According to AM05, Cd2AgAl (F-43m) has a density of states within about 0.2 eV of the Fermi level of 0.399 states/eV per atom. At the r²SCAN+rVV10 level, Ti2OTeCl2 (No. 25) shows a calculated band gap of 0.00 eV. According to DFT (PBEsol), the Ag-Pt-Cu compound AgPtCu (No. 156) has a formation energy of -0.04 eV per atom. At the r2SCAN meta-GGA level, the lead zirconium manganese oxide Pb5ZrMn4O15 (No. 25) shows a magnetic moment of 0.48 μB per atom. At the DFT (PBEsol) level, GeSiO4 (No. 173) (under uniaxial strain of +1.5% in the [0001] direction) shows a volume of 16.6 Å³ per atom. According to PBE+D3(BJ), CdGeP2 (R3m) has a formation energy of 0.07 eV per atom. Experimentally, CdGeP2 (I-42d) has a formation enthalpy of -97.2 kJ/mol. At the PET-OMat-S (machine-learned potential) level, Hg3Cd3SeTe5 (P3m1) shows a shear modulus (Hill average) of 13.06 GPa, a Young's modulus (Hill average) of 34.74 GPa, an elastic constant C11 of 53.06 GPa, an elastic constant C12 of 28.16 GPa, an elastic constant C13 of 21.22 GPa and an elastic constant C33 of 59.20 GPa. According to DFT (PBE), BaCaYNbO6 (No. 216) has a formation energy of -3.00 eV per atom. At the DFT (PBEsol) level, AgSbO3 (No. 148) (using the NaSbO3 cell parameters) shows an elastic constant C11 of 227.4 GPa, an elastic constant C12 of 142.4 GPa, an elastic constant C13 of 98.06 GPa, an elastic constant C33 of 112.4 GPa and an elastic constant C44 of -4.69 GPa. At the rSCAN level, Pb2FeNbO6 (Fm-3m) (spins ferromagnetic) shows a largest spin moment on one atom of 4.064 μB. Experiment gives PbFe0.5Nb0.5O3 (alloy, rhombohedral perovskite, R3) an ordered moment of 2.55 μB (polycrystal, for Fe, 4.2 K, neutron diffraction). According to r2SCAN meta-GGA, TaVO5 (Pmc21) has a formation energy of -2.69 eV per atom. According to DFT-LDA, Sc2GaAlO6 (R3) (+3% biaxial strain in the (0001) plane, other dimensions held) has a calculated band gap of 4.05 eV. According to DFT (PBE), CuPt-ordered In2AsSb (R3m) (+3.6% shear strain between [1-100] and [11-20]) has a mean distance to the nearest neighbour of 2.723 Å, a shortest distance from Sb to its first shell of neighbours of 2.813 Å and a longest distance from Sb to its first shell of neighbours of 2.872 Å. At the DFT (PBE) level, the Co-Ni-Fe compound Co3NiFe4 (No. 229) (under uniaxial strain of -1.5% in the [001] direction) shows a volume of 11.5 Å³ per atom. According to GW (G0W0@PBEsol), Ga3AlN4 (P3m1) (-0.5% biaxial strain in the (0001) plane) has a calculated band gap of 3.84 eV. Experiment gives Al0.25Ga0.75N (alloy, amorphous) an optical gap of 4.1 eV (film, from transmission cutoff near 300 nm, UV-visible transmission). At the DFT (PBEsol) level, SnGeSi2O8 (No. 5) (+2.4% (100) biaxial strain) shows an electron effective mass of 0.66 electron masses. According to r2SCAN meta-GGA, the Nb-Mo-Ir-Pt compound Nb2Mo4IrPt (No. 6) (under uniaxial strain of +0.8% in the [010] direction) has a volume of 16.1 Å³ per atom. According to r2SCAN meta-GGA, the lithium oxide Li2O (No. 225) (at p = 4.5 GPa) has a calculated band gap of 5.81 eV. Experimentally, Li2O (Fm-3m) at ambient pressure has a band gap of 8.0 eV (single crystal). At the DFT (PBEsol) level, an ultrathin sheet of lead tin iodide PbSnI6 shows an electron affinity of 5.28 eV. At the DFT (PBE) level, 4H-SrMnO3 (No. 194) (-3% (0001) biaxial strain) (remark: not the ground state) shows a magnetic moment of 0.60 μB per atom. At the PET-OMat-S (machine-learned potential) level, PtPb4C4Sn (No. 156) shows a volume of 20.2 Å³ per atom. According to DFT (PBE), Cu2BiSbS4 (P21/m) has a hole mass (harmonic mean over directions) of 1.292 m_e. According to PBE+D3(BJ), Sn2PtS5Se (No. 156) (under uniaxial strain of +0.5% in the [0001] direction) has a volume of 21.2 Å³ per atom. At the DFT (PBEsol) level, Pb2MgSe2Te (P-3m1) (+0.8% uniaxial strain along [0001]) shows a lowest optical phonon at the zone centre (negative if imaginary) of 51.08 cm⁻¹. According to DFT (PBEsol), the potassium lithium manganese oxide KLiMn3O6 (No. 5) (at p = 12 GPa) (remark: doubtful) has a hole mass (harmonic mean over directions) of 3.529 m_e. According to DFT-LDA, Re3S4Cl (No. 2) (-1.5% (001) biaxial strain) has a hole mass (harmonic mean over directions) of 0.697 m_e. According to DFT (PBEsol), an ultrathin sheet of MoSSe (+2% in-plane uniaxial strain perpendicular to the shortest lattice vector) (remark: doubtful) has an ionization energy of 6.07 eV. According to DFT (PBEsol), an ultrathin sheet of GeSSe (-2% in-plane biaxial strain) (remark: doubtful: the k-mesh, or the interpolation on it, may be too coarse) has a lowest optical phonon at the zone centre (negative if imaginary) of 117.0 cm⁻¹. According to DFT (PBE), the copper gallium aluminum selenide Cu2GaAlSe4 (No. 82) (under uniaxial strain of -1% in the [001] direction) has an electron effective mass of 0.07 electron masses. At the DFT (PBE) level, La2MoN2O2 (No. 187) (at p = 5 GPa) shows a volume of 14.9 Å³ per atom. At the PET-OMAD-S (machine-learned potential) level, CdBe5S3Te3 (No. 156) shows a lowest optical phonon at the zone centre (negative if imaginary) of 27.82 cm⁻¹. According to DFT (PBEsol), the zinc manganese selenide ZnMn2Se4 (No. 227) ((001) biaxial strain, ε∥ = -1.5%, ε⊥ = 0) has a density of states within about 0.4 eV of the Fermi level of 0.612 states/eV per atom, a spin polarisation near the Fermi level of 2.92 %, a largest spin moment on one atom of 3.365 μB, an energy relative to the unstrained cell of 3.126 meV/atom and a mean in-plane stress, positive in tension of -1.653 GPa.